[HSE06-D3//r²SCAN+rVV10] GaMe3 adsorbed on amorphous SiO2 with 4.1 Si-CH3 per nm², coverage 0.69 per nm², reacted: split into GaC2H6 (on O) and CH3 (on Si), 1 Ga-C bond opened (remark: not checked against measurements; one small patch, and a learned potential made the glass; other products may be lower): reactive adsorption energy from the gas (negative if exothermic) = -1.43 eV
[rev-vdW-DF2//r²SCAN+rVV10] SF4 adsorbed on bare Si(100), with buckled dimers (p(2×2)), coverage 0.85 per nm², reacted: split into SF (on Si) and 3 × F (on Si), 3 S-F bonds opened (remark: the same calculation in r2SCAN+rVV10 missed its lab check; other products may be lower): reactive adsorption energy from the gas (negative if exothermic) = -8.15 eV